Computed values

According to r2SCAN+rVV10, an antipolar Pbca ZrO2 (100) slab in vacuum (6 cation layers) (indexed on a 10.1 × 5.3 × 5.1 Å cell, at +1.5% biaxial strain, bare) (remark: not checked against measurements) has a mean bond length in cation layer 1 (counted from the surface, mean of both faces) of 2.088 Å, a mean bond length in cation layer 2 (counted from the surface, mean of both faces) of 2.158 Å and a mean bond length in cation layer 3 (counted from the surface, mean of both faces) of 2.164 Å. According to r2SCAN+rVV10, a free-standing HfO2 slab (parent phase: polar orthorhombic Pca21, orientation: (010), cation layers: 6) (polar axis c, with 2 × (O added as a peroxide) on each face per 26 Å² cell) (remark: not checked against measurements) has a mean bond length in cation layer 1 (counted from the face with the higher vacuum level) of 2.101 Å, a mean bond length in cation layer 2 (counted from the face with the higher vacuum level) of 2.128 Å, a mean bond length in cation layer 3 (counted from the face with the higher vacuum level) of 2.130 Å, a mean bond length in cation layer 4 (counted from the face with the higher vacuum level) of 2.126 Å, a mean bond length in cation layer 5 (counted from the face with the higher vacuum level) of 2.118 Å and a mean bond length in cation layer 6 (counted from the face with the higher vacuum level) of 2.224 Å. According to r2SCAN+rVV10, a free-standing Hf0.5Zr0.5O2 slab (parent phase: polar orthorhombic Pca21, orientation: (010), cation layers: 6) (polar axis c, Hf and Zr in alternate planes, with 1 NH3 taken up on each face per 27 Å² cell) (remark: not checked against measurements) has a mean bond length in cation layer 1 (counted from the surface, mean of both faces) of 2.115 Å, a mean bond length in cation layer 2 (counted from the surface, mean of both faces) of 2.137 Å and a mean bond length in cation layer 3 (counted from the surface, mean of both faces) of 2.144 Å.